DFT results

gaseous TiCl3(OAc) (name: (acetato)trichlorotitanium) was studied in ωB97M-V//ωB97X-D3(BJ), where its ΔE_relax (cation, neutral geometry → cation geometry) equals -0.94 eV and its anion relaxation energy (E_relaxed − E_neutral geometry) equals -0.55 eV.

Within ωB97M-V//ωB97X-D3(BJ), gaseous Ge(CF3) (name: (trifluoromethyl)germanium) is found to have a ΔE_relax (cation, neutral geometry → rearranged cation geometry) of -1.01 eV and an anion relaxation energy (E_relaxed − E_neutral geometry) of -0.13 eV.

gaseous InH3(C2H4) (name: (ethylene)trihydridoindium) was studied in ωB97M-V//ωB97X-D3(BJ), where its ΔE_relax (cation, neutral geometry → rearranged cation geometry) equals -2.69 eV.

Within ωB97M-V//ωB97X-D3(BJ), gaseous TiOBr (name: bromooxotitanium) is found to have a ΔE_relax (cation, neutral geometry → cation geometry) of -0.63 eV and an anion relaxation energy (E_relaxed − E_neutral geometry) of -0.12 eV.

gaseous SeO (name: selenium monoxide) was studied in ωB97M-V//ωB97X-D3(BJ), where its ΔE_relax (cation, neutral geometry → cation geometry) equals -0.12 eV and its anion relaxation energy (E_relaxed − E_neutral geometry) equals -0.13 eV.

Within ωB97M-V//ωB97X-D3(BJ), gaseous TeH(NCO) (name: hydrido(isocyanato)tellurium) is found to have a ΔE_relax (cation, neutral geometry → cation geometry) of -0.14 eV and an anion relaxation energy (E_relaxed − E_neutral geometry) of -1.16 eV.

Within ωB97M-V//ωB97X-D3(BJ), gaseous SbHF2 (name: difluorohydridoantimony) is found to have a ΔE_relax (cation, neutral geometry → rearranged cation geometry) of -1.69 eV.

gaseous Li(O2CH) (name: (formato)lithium) was studied in ωB97M-V//ωB97X-D3(BJ), where its ΔE_relax (cation, neutral geometry → rearranged cation geometry) equals -1.12 eV.

gaseous TaCl5(NCMe) (name: (acetonitrile)pentachlorotantalum) was studied in ωB97M-V//ωB97X-D3(BJ), where its ΔE_relax (cation, neutral geometry → cation geometry) equals -0.93 eV and its anion relaxation energy (E_relaxed − E_neutral geometry) equals -0.37 eV.

gaseous AuCl(PH3) (name: chloro(phosphine)gold) was studied in ωB97M-V//ωB97X-D3(BJ), where its ΔE_relax (cation, neutral geometry → cation geometry) equals -0.06 eV.

gaseous AsO2Br (name: bromodioxoarsenic) was studied in ωB97M-V//ωB97X-D3(BJ), where its ΔE_relax (cation, neutral geometry → cation geometry) equals -0.52 eV and its anion relaxation energy (E_relaxed − E_neutral geometry) equals -1.47 eV.

gaseous Ge(vinyl)3 (name: trivinylgermanium) was studied in ωB97M-V//ωB97X-D3(BJ), where its ΔE_relax (cation, neutral geometry → cation geometry) equals -0.80 eV and its anion relaxation energy (E_relaxed − E_neutral geometry) equals -0.68 eV.

gaseous BF2(NH3) (name: amminedifluoroboron) was studied in ωB97M-V//ωB97X-D3(BJ) (remark: a structure keeps a stray imaginary mode), where its ΔE_relax (cation, neutral geometry → cation geometry) equals -1.73 eV.

Within ωB97M-V//ωB97X-D3(BJ), gaseous Ge(NHMe)(NEtMe) (name: (ethylmethylamido)(methylamido)germanium) is found to have a ΔE_relax (cation, neutral geometry → cation geometry) of -0.43 eV.

Within ωB97M-V//ωB97X-D3(BJ), gaseous SiCpMe2 (name: (cyclopentadienyl)dimethylsilicon) is found to have a ΔE_relax (cation, neutral geometry → cation geometry) of -1.67 eV and an anion relaxation energy (E_relaxed − E_neutral geometry) of -0.66 eV.

gaseous RhCl(OH) (name: chloro(hydroxo)rhodium) was studied in ωB97M-V//ωB97X-D3(BJ), where its ΔE_relax (cation, neutral geometry → cation geometry) equals -0.30 eV and its anion relaxation energy (E_relaxed − E_neutral geometry) equals -0.15 eV.

Within ωB97M-V//ωB97X-D3(BJ), gaseous RuF6 (name: ruthenium hexafluoride) (remark: a ground state's spin is unsure; the ion may have a lower form) is found to have a ΔE_relax (cation, neutral geometry → cation geometry) of 0.02 eV.

gaseous BrF5 (name: bromine pentafluoride) was studied in ωB97M-V//ωB97X-D3(BJ), where its ΔE_relax (cation, neutral geometry → cation geometry) equals -0.55 eV and its anion relaxation energy (E_relaxed − E_neutral geometry) equals -2.21 eV.

gaseous S(O)H2 (name: dihydridooxosulfur) was studied in ωB97M-V//ωB97X-D3(BJ), where its ΔE_relax (cation, neutral geometry → cation geometry) equals -0.15 eV.

gaseous IrO2I2 (name: diiododioxoiridium) was studied in ωB97M-V//ωB97X-D3(BJ), where its ΔE_relax (cation, neutral geometry → rearranged cation geometry) equals -0.69 eV and its anion relaxation energy (E_relaxed − E_neutral geometry) equals -1.08 eV.

gaseous SiHFBr (name: bromofluorosilyl radical) was studied in ωB97M-V//ωB97X-D3(BJ), where its ΔE_relax (cation, neutral geometry → cation geometry) equals -1.17 eV and its anion relaxation energy (E_relaxed − E_neutral geometry) equals -0.82 eV.

Within ωB97M-V//ωB97X-D3(BJ), gaseous MoSF4 (name: tetrafluorosulfidomolybdenum) is found to have a ΔE_relax (cation, neutral geometry → rearranged cation geometry) of -1.12 eV and an anion relaxation energy (E_relaxed − E_neutral geometry) of -0.47 eV.

gaseous ZnEt2(AsH3) (name: (arsine)diethylzinc) was studied in ωB97M-V//ωB97X-D3(BJ), where its ΔE_relax (cation, neutral geometry → cation geometry) equals -0.75 eV.

gaseous P(vinyl)3 (name: trivinylphosphine) was studied in ωB97M-V//ωB97X-D3(BJ), where its ΔE_relax (cation, neutral geometry → cation geometry) equals -0.67 eV.